Compound	Space group	Case	Functional	Atomic volume [A^3/atom]
GeSi2	No. 8	-	SevenNet-0 (machine-learned potential)	21.5
Zr5CN4	C2/m	+1% biaxial strain in the (001) plane	MACE-MPA-0 (machine-learned potential)	12.5